Computed values

Formula	Space group	Method	Result
tetragonal Pa2N3Te	P4/nmm, No. 129	r2SCAN meta-GGA	formation energy from the elements -1.71 eV/atom
monoclinic MnAg3In2 (10-1) surface	Pm, No. 6	r2SCAN meta-GGA	surface energy per unit area 0.85 J/m2
CuAl2-type FeSn2	-	r2SCAN meta-GGA	lowest energy change on exchanging the positions of two dissimilar atoms 2.95 eV
tetragonal MgCd2MnTe4	I-4, No. 82	r2SCAN meta-GGA	density 4.98 g/cm3; signed distance to the hull of all other phases (positive above) 10 meV atom⁻¹; cohesive energy per atom 2.71 eV/atom
tetragonal Li2TeO4	P4_122, No. 91	r2SCAN+rVV10, averaged at 300 K	average hole effective mass 8.33 mₑ
BaSr3Be4F16	P1	r2SCAN meta-GGA	magnetization M 0.00 Bohr magnetons per atom
hexagonal HfFeAl	P-62m, No. 189	r2SCAN meta-GGA	current spin polarization P (majority minus minority) 20 %; lowest intraband plasma frequency over all polarization directions 2.54 eV; largest principal plasma frequency 2.79 eV; ρλ 17.5 10⁻¹⁶ Ω m²; resistivity × electron MFP, best axis 15.3 10⁻¹⁶ Ω m²; ρ_0λ along the worst transport axis 18.9 10⁻¹⁶ Ω m²
tetragonal Ti2RuAg2 (001) surface	I4/mmm, No. 139	r2SCAN meta-GGA	surface energy per unit area 0.96 J/m2